{"compound": "triclinic C52H46O4", "space_group": "P-1", "system": "at a pressure of 4 GPa", "method": "rVV10", "lowest optical phonon at the zone centre (negative if imaginary) [cm⁻¹]": 49.25}
{"compound": "cubic In4LaCa", "space_group": "F-43m", "method": "HSE", "lowest optical phonon at the zone centre (negative if imaginary) [cm⁻¹]": 41.85}
{"compound": "CaAuCd3", "space_group": "I4mm", "method": "r²SCAN", "lowest optical phonon at the zone centre (negative if imaginary) [cm⁻¹]": 60.11}
{"compound": "monoclinic C5H4N2O2", "space_group": "P21/m", "system": "at a pressure of 1 GPa", "method": "rVV10", "lowest optical phonon at the zone centre (negative if imaginary) [cm⁻¹]": 49.43}
{"compound": "tetragonal neptunium", "space_group": "P4/nmm", "system": "(001)-plane biaxial strain: +3%, cell clamped out of plane", "method": "CHGNet 0.3.0 (machine-learned potential)", "remark": "doubtful: it relaxed to a cell whose proportions differ from the given one's by over 8%", "lowest optical phonon at the zone centre (negative if imaginary) [cm⁻¹]": 24.77}
{"compound": "rhombohedral ZnBa2TeO6", "space_group": "R-3m", "method": "PET-MAD-S 1.6 (machine-learned potential)", "lowest optical phonon at the zone centre (negative if imaginary) [cm⁻¹]": -48.93}
{"compound": "monoclinic AlSc4SiNO8", "space_group": "P21/c", "method": "HSE", "lowest optical phonon at the zone centre (negative if imaginary) [cm⁻¹]": 86.28}
{"compound": "K2AlF6", "space_group": "P-3m1", "method": "SevenNet-0 (machine-learned potential)", "lowest optical phonon at the zone centre (negative if imaginary) [cm⁻¹]": 84.19}
{"compound": "rhombohedral Ac2OH4", "space_group": "R-3m", "method": "SevenNet-0 (machine-learned potential)", "lowest optical phonon at the zone centre (negative if imaginary) [cm⁻¹]": 52.01}
{"compound": "tetragonal CdTl2SiS4", "space_group": "I-42m", "method": "MACE-MPA-0 (machine-learned potential)", "lowest optical phonon at the zone centre (negative if imaginary) [cm⁻¹]": 10.64}
{"compound": "trigonal Pd2Ru5Si2Ge2", "space_group": "P3m1", "method": "PET-OMat-S (machine-learned potential)", "lowest optical phonon at the zone centre (negative if imaginary) [cm⁻¹]": 56.47}
{"compound": "tetragonal Ga2CuV", "space_group": "P4/mmm", "method": "optB88-vdW", "lowest optical phonon at the zone centre (negative if imaginary) [cm⁻¹]": 143.4}
{"compound": "monoclinic BiCdI", "space_group": "P21/m", "method": "rVV10", "lowest optical phonon at the zone centre (negative if imaginary) [cm⁻¹]": 22.67}
{"compound": "tetragonal AlAg2Ti", "space_group": "P4/mmm", "method": "GGA-PBEsol", "lowest optical phonon at the zone centre (negative if imaginary) [cm⁻¹]": 90.76}
{"compound": "monoclinic Hg3Zn3Se5Te", "space_group": "C2/m", "method": "PET-MAD-S 1.6 (machine-learned potential)", "lowest optical phonon at the zone centre (negative if imaginary) [cm⁻¹]": -104.0}
{"compound": "orthorhombic Al3Sb2Se", "space_group": "Immm", "method": "GGA-PBEsol", "lowest optical phonon at the zone centre (negative if imaginary) [cm⁻¹]": -78.90}
{"compound": "orthorhombic CdMg3NaP3", "space_group": "Pmm2", "method": "PET-OMat-S (machine-learned potential)", "lowest optical phonon at the zone centre (negative if imaginary) [cm⁻¹]": -64.71}
{"compound": "rhombohedral FeCs2Se2O6", "space_group": "R-3m", "method": "GGA-PBEsol", "lowest optical phonon at the zone centre (negative if imaginary) [cm⁻¹]": 63.54}
{"compound": "orthorhombic AgCsO2", "space_group": "Pmmm", "method": "MACE-MPA-0 (machine-learned potential)", "lowest optical phonon at the zone centre (negative if imaginary) [cm⁻¹]": 29.17}
{"compound": "tetragonal NbW2Ge2", "space_group": "P4/mbm", "method": "GGA-PBEsol", "lowest optical phonon at the zone centre (negative if imaginary) [cm⁻¹]": -38.15}
{"compound": "rhombohedral C6H18Cr2N12", "space_group": "R-3", "system": "at a pressure of 4 GPa", "method": "rVV10", "lowest optical phonon at the zone centre (negative if imaginary) [cm⁻¹]": 63.63}
{"compound": "monoclinic GaCa2Se4", "space_group": "P21/c", "method": "PET-OMat-S (machine-learned potential)", "lowest optical phonon at the zone centre (negative if imaginary) [cm⁻¹]": 26.22}
{"compound": "trigonal Be2Cu2Ca3P4", "space_group": "P-3m1", "method": "r²SCAN", "lowest optical phonon at the zone centre (negative if imaginary) [cm⁻¹]": 74.73}
{"compound": "tetragonal Cu2AgPTe4", "space_group": "I-42m", "method": "MACE-MPA-0 (machine-learned potential)", "lowest optical phonon at the zone centre (negative if imaginary) [cm⁻¹]": 37.75}
{"compound": "tetragonal RhPt4", "space_group": "I4/m", "method": "SevenNet-l3i5 (machine-learned potential)", "lowest optical phonon at the zone centre (negative if imaginary) [cm⁻¹]": 81.11}
{"compound": "tetragonal MnNb8", "space_group": "I4/mmm", "method": "MACE-MPA-0 (machine-learned potential)", "lowest optical phonon at the zone centre (negative if imaginary) [cm⁻¹]": 114.9}
{"compound": "bixbyite nickelic oxide", "method": "SevenNet-0 (machine-learned potential)", "lowest optical phonon at the zone centre (negative if imaginary) [cm⁻¹]": 100.0}
{"compound": "tetragonal RuMnV6", "space_group": "P4/mmm", "method": "SevenNet-0 (machine-learned potential)", "lowest optical phonon at the zone centre (negative if imaginary) [cm⁻¹]": 78.58}
{"compound": "orthorhombic NaLaSrSTe2", "space_group": "Cmcm", "method": "PET-OMAD-S (machine-learned potential)", "lowest optical phonon at the zone centre (negative if imaginary) [cm⁻¹]": 37.98}
{"compound": "orthorhombic SnCdPb2S4", "space_group": "Cmmm", "method": "PET-MAD-S 1.6 (machine-learned potential)", "lowest optical phonon at the zone centre (negative if imaginary) [cm⁻¹]": -62.55}
{"compound": "tetragonal SnCdRb2Te4", "space_group": "I-42m", "method": "GGA-PBEsol", "lowest optical phonon at the zone centre (negative if imaginary) [cm⁻¹]": 36.19}
{"compound": "tetragonal Cu2MoZr5", "space_group": "I4/mmm", "method": "EAM (force field)", "remark": "doubtful: it relaxed to a cell whose proportions differ from the given one's by over 8%", "lowest optical phonon at the zone centre (negative if imaginary) [cm⁻¹]": 113.6}